Simulation summary

At the DFT-PBEsol level, a B2 AgCd(110) slab (4.7 Å slab) shows a surface energy per unit area of 0.82 J/m².

According to DFT-PBEsol, a chalcopyrite copper indium diselenide(110) slab (12.2 Å slab) has a surface energy per unit area of 0.41 J/m².